DFT results

## alpha-gallium nitride, Hg_Ga center, μ_tot(q = 0) = 1 μB, μ_tot(q = -1) = 0 μB
HISS + one-dimensional multiphonon theory with HSE06 coupling results
remark: from an extrapolated curve; near or past the s-wave limit, so it only shows fast capture; such values missed their lab check badly, and real capture can be far faster
σ_p (direct multiphonon, 300 K, q = -1): 3.5e-14 cm²

## near-interfacial V_O defect with one Cl atom added, a-Al2O3 on a-InGaZnO4, 1.5 Å deep in a-InGaZnO4, measured from interface 1
HISS results
remark: one site in one model; a nearby site is lower; a lower state of another sort isn't counted; a lower structure may be missing; not checked against measurements
energy change on passivation, atoms exchanged with Cl2 molecules, Fermi level at midgap of amorphous InGaZnO4 (negative if exothermic): -1.24 eV
E_reaction (passivation by HCl, −1/2 H2) at E_F = E_midgap of a-InGaZnO4, negative for exothermic: -0.22 eV

## C15 Mo2Zr, orientation-averaged, single crystal, diffuse surface scattering (p = 0)
r2SCAN + a Boltzmann size-effect model results
remark: not checked against measurements; its bulk resistivity comes from a calculation that missed its lab check
thin-film resistivity at 295 K and 5 nm thickness: 24.3 μΩ·cm
thin-film resistivity at 295 K and 10 nm thickness: 18.7 μΩ·cm
thin-film resistivity at 295 K and 20 nm thickness: 15.7 μΩ·cm
thin-film resistivity at 295 K and 50 nm thickness: 13.9 μΩ·cm

## (101) facet of SiO2 (α-cristobalite) terminated by NH2 at an areal density of 4.9 nm⁻², band of the N-H stretch of NH bonded to Hf and Si (one mode per cell) at the reacting site after the step N-H* + HfCl4 → N-HfCl3* + HCl, 1.6 nm² surface cell
rev-vdW-DF2 results
remark: not checked against measurements; one of several forms of this termination; the product may have lower forms
I_IR per cell (E ⊥ surface): 0.4 km/mol

## SiH4* on Si-terminated t-WSi2(112)
optB88-vdW//rev-vdW-DF2 results
remark: the same calculation in rev-vdW-DF2 missed its lab check on binding energies
harmonic Gibbs free energy of adsorption at 10 Pa and 200 °C: 0.64 eV
harmonic Gibbs free energy of adsorption at 10 Pa and 300 °C: 0.81 eV
harmonic Gibbs free energy of adsorption at 10 Pa and 400 °C: 0.99 eV

## amorphous Si3N4 with 4.3 NH2 and 4.3 NH per 100 Å² of surface, MoCl5 adsorbed on a full inhibitor layer of acetylacetone (enol) (bound by Hacac + NH2* → C5H7O2* + NH3; 3.4 per nm²), surface cell area 1.16 nm²
HSE06-D3(BJ)//r2SCAN+rVV10 results
remark: not checked against measurements; one patch of a glass that a learned potential made; the slab has a lower form
molecular adsorption energy, E(surface + molecule) − E(surface) − E(molecule): -1.46 eV

## cadmium sulfide (space group P6_3mc), (0001) I3 (T2) stacking fault, periodic images 54 Å apart
r²SCAN results
remark: not checked against measurements
computed bandgap narrowing: 0.022 eV
valence-band offset relative to the perfect crystal (positive when the edge is higher): 0.007 eV
conduction band offset relative to the perfect crystal (positive upward): -0.015 eV

## bare TiN(100), bis(ethylcyclopentadienyl)ruthenium adsorbed on a full inhibitor layer of ethanol (bound by EtOH → C2H5O* + ½ H2; 6.7 per nm²), 1.78 nm² cell
transition-state theory on optB88-vdW//r2SCAN+rVV10 results
remark: not checked against measurements; with estimated vibrations
decadic logarithm of the molecular desorption rate constant in s⁻¹ at 150 °C: 9.8
decadic logarithm of the molecular desorption rate constant in s⁻¹ at 250 °C: 11.4
decadic logarithm of the molecular desorption rate constant in s⁻¹ at 350 °C: 12.5

## bare copper(111), HfI4 adsorbed, supercell area 0.88 nm², p_gas = 10 Pa
transition-state theory on r2SCAN+rVV10 results
log10(θ) at adsorption-desorption equilibrium for the intact molecule, 250 °C, reactions ignored: 0.0

## dititanium nitride (space group P4_2/mnm), Mn diffusion via vacancies, occupying the Ti lattice site, associated with a missing Ti atom
RPBE on r2SCAN geometries results
Mn magnetic moment at the saddle point: 2.25 μ_B

## N(CH3)2* → CH3NCH2* + H* on the Si-terminated tetragonal MoSi2(112) surface
rev-vdW-DF2 results
remark: not checked against measurements
reaction energy E_rxn, non-interacting separate adsorbates: 0.32 eV

## perovskite SrHfO3, (001) film at +1% biaxial strain, space group Pnma, pseudocubic axes a ≤ b, single domain at 0 K and fixed strain
r2SCAN+rVV10 with PBEsol's Born charges and ε∞ results
remark: not checked against measurements
isotropic average of the static dielectric tensor: 29.6
through-thickness static relative permittivity: 26.7
zero-frequency relative permittivity along a: 31.0
b-axis static dielectric constant: 31.0
static dielectric constant along c: 26.7